HSE06 predicts that orthorhombic ScAgZrS4 (space group Imma) has a calculated largest gap near E_F of 1.437 eV and a calculated energy separation between the highest filled and lowest empty states of 1.437 eV.

HSE06 gives Hg2Zn3Se2Te3 (space group Cm) a calculated largest gap near E_F of 0.746 eV and a calculated energy separation between the highest filled and lowest empty states of 0.746 eV.

PBEsol gives erbium at the yttrium position in 2H delafossite YCuO2 (1 in 8) a calculated largest gap near E_F of 1.626 eV and a calculated energy separation between the highest filled and lowest empty states of 0.604 eV. Experimentally, undoped YCuO2 (phase not stated) has an optical gap of 3.5 eV.

HSE06 predicts that a neutral arsenic vacancy (site 4 of 4) in monoclinic ordered Ga0.5Al0.5P0.25As0.75 (space group Cm) (32-atom cell) (remark: doubtful) has a calculated largest gap near E_F of 0.862 eV, a total spin moment per cell of 0.000 Bohr magnetons and a largest on-site spin moment of 0.000 Bohr magnetons.